First-principles data

[r2SCAN] CaNi₂Zn₅ (Immm): bulk modulus = 69 GPa